Ca2BiScO6 (space group #14) was studied in DFT-HSE06, where its ion-clamped dielectric constant equals 4.12, its index of refraction (n) equals 2.03, its optical anisotropy Δn equals 0.019, its sub-gap reflectivity R equals 0.115 and its electronic dipole polarizability equals 15.6 Å³ per formula unit.